Computed values

We ran DFT (LDA) on the (11-20) surface of InAlP2 (P3m1) (14.0 Å film) (remark: doubtful: it includes the strain energy of another functional's geometry) and found that its specific surface energy is 0.80 J/m^2.
We ran WC on L12 Ni3Fe (Pm-3m) and found that its electronic density of states near the Fermi level (within about 0.4 eV) is 0.872 states/eV per atom, its spin polarization near the Fermi level is -58.05 % and its largest local spin magnetic moment μ_spin is 2.920 Bohr magnetons. In experiments on Ni3Fe (Pm-3m), the ordered moment is 2.97 μB (Cu3Au type (L1_2), for Fe, 298 K, neutron diffraction and magnetization).
We ran DFT-PBE on a Ga_Si center (site 4 of 6) in ordered Sn0.25Ge0.375Si0.375 (P1) (substitution level 1/12) and found that its electronic density of states near the Fermi level (within about 0.4 eV) is 0.117 states/eV per atom.
We ran DFT-PBE on InGaAlN3 (P3m1) and found that its volume is 12.8 Å^3/atom.
We ran GW (G0W0@PBE) on Al6As2PSb3 (P31m) and found that its computed band-gap energy is 1.05 eV.
We ran DFT-PBEsol on the (100) surface of ThAgPO (P4/nmm) (5.9 Å film) and found that its electronic density of states near the Fermi level (within about 0.2 eV) is 0.280 states/eV per atom.
When F substituting for O (4-fold site) in H2FeSO5 (C2/c) (1 in 20) is calculated with DFT (LDA), the unit-cell parameter a is 6.507 angstrom, the cell length b is 7.922 angstrom, the cell parameter along the c axis is 6.910 angstrom, the average distance from the impurity site to the 2 nearest atoms is 1.260 angstrom and the ΔV_atom/V_atom is -4.118 %.
We ran PET-MAD-S 1.6+D3(BJ) (machine-learned potential) on BiSbSeTe2 (R3m) and found that its shear modulus (VRH average) is 18.91 GPa, its Young's modulus (Voigt–Reuss–Hill average) is 47.29 GPa, its elastic constant C11 is 68.13 GPa, its elastic constant C12 is 20.12 GPa, its elastic constant C13 is 19.21 GPa and its elastic constant C33 is 39.91 GPa.
We ran DFT (LDA) on the (11-20) surface plane of sudburyite (PdSb) (4.1 Å thick film) and found that its avg. NN distance r_NN is 2.584 angstrom, its film thickness t from the outermost nuclear positions is 2.584 angstrom and its min. internuclear distance is 2.584 angstrom.
We ran DFT-PBEsol on a thin film exposing the (10-11) face of AlB2 (thickness ≈ 12 Å, Mn substituted for the outermost Al) and found that its electronic density of states near the Fermi level (within about 0.2 eV) is 0.301 states/eV per atom, its spin polarization near the Fermi level is -37.47 % and its largest local spin magnetic moment μ_spin is 2.838 Bohr magnetons.
We ran DFT-PBEsol on ordered Zn0.6Cd0.4S0.8Te0.2 (Imm2) and found that its m_h* (harmonic average over directions) is 0.489 m_e and its Zn5S4Te–Cd5S4Te mixing energy (I-4m2 endmembers as reference) is 12.96 meV/atom.
When an ultrathin sheet of Ge2PBr is calculated with DFT (r2SCAN), the electron affinity (EA) is 4.18 eV.